Computed values

formula  space group  method  result
MgRh4Zn7  P-1  DFT (r2SCAN)  mean Bader charge (Mg) 1.57 e; mean Bader charge (Rh) -0.75 e; mean Bader charge (Zn) 0.20 e
IrTl<sub>2</sub>Cs<sub>2</sub>O<sub>4</sub>  C2/m  DFT (r2SCAN)  Neel temperature 67 K; mean field temperature 95 K; Curie Weiss temperature -77 K; magnon bandwidth 20 meV; fastest magnon speed 15 km/s; slowest magnon speed 5.6 km/s
Rb2CrNpSe4  P2/m  r2SCAN+rVV10  net moment 0.88 μB/atom
KTl2YBr6  R3  r2SCAN + spin-orbit coupling  valence spin splitting 8 meV; valence spin splitting coefficient α 0.10 eV Å; conduction spin splitting 210 meV; conduction spin splitting coefficient α 0.86 eV Å
ZrBa<sub>3</sub>F<sub>10</sub>  Cmcm  r2SCAN + spin-orbit coupling  r2SCAN gap with the coupling 6.71 eV
WPO<sub>4</sub>F  C2/c  r2SCAN+U  bulk over shear modulus 2.81; longitudinal sound speed 4.22 km/s; transverse sound speed 2.08 km/s; mean sound speed 2.33 km/s; Debye temperature 292 K; minimum lattice thermal conductivity 0.82 W/(m K)
Y<sub>4</sub>SbAs<sub>2</sub>Se  P2/m  r2SCAN+rVV10  elastic constant (C11) 147 GPa; elastic constant (C12) 38.8 GPa; elastic constant (C13) 52.8 GPa; elastic constant (C22) 145 GPa; elastic constant (C23) 53.1 GPa; elastic constant (C33) 130 GPa
C8H8O4F2  P-1  hybrid DFT (HSE06)  theoretical band gap 3.29 eV
PaCeO<sub>4</sub>  R-3m  DFT (r2SCAN)  electrons per atom (filled shells, Ce 5d) 1.1; band centre from the valence band top (filled shells, Ce 5d) -5.74 eV; electrons per atom (filled shells, Ce 4f) 1.2; band centre from the valence band top (filled shells, Ce 4f) -0.76 eV; electrons per atom (filled shells, Pa 6d) 1.5; band centre from the valence band top (filled shells, Pa 6d) -6.43 eV
ZnMgRb<sub>2</sub>F<sub>6</sub>  P4/mmm  DFT (r2SCAN)  energy of formation -3.18 eV/atom
CrRhSnO6  P42nm  r2SCAN+U  spin polarisation of current 100 %
Al<sub>3</sub>Zn<sub>2</sub>Ag<sub>2</sub>  C2/m  DFT (r2SCAN)  resistivity times mean free path along worst axis 18.0 ×10⁻¹⁶ Ω m²